DFT results

| compound | symmetry | functional | inverse range of the screening [Å⁻¹] |
|---|---|---|---|
| NbVO5 | Pnma | a fit to the RPA's screening (on r2SCAN's bands) | 1.18 |